First-principles data

IrCoSi2 (001) surface [P21, monoclinic], 13.9 Å film by GGA-PBEsol => work function Φ 4.75 eV
HfTiMo2Si4 (100) surface [C2/m, monoclinic], 18.8 Å film by GGA-PBEsol => work function Φ 4.02 eV